DFT results

r2SCAN predicts that cubic MnFe [Pm-3m, no. 221] has a net magnetic moment of 1.5 μB/atom. r2SCAN predicts that tetragonal PbCaRu2O6 [I-42m, no. 121] has a net magnetic moment of 0.4 μB/atom. PBE gives rhombohedral PbFe2ZrO6 [R3, no. 146] (uniaxial [0001] strain of +2%, laterally clamped) a net magnetic moment of 0.0 μB/atom. LDA predicts that VPtSi [F-43m] (at 16 GPa) has a net magnetic moment of 0.3 μB/atom.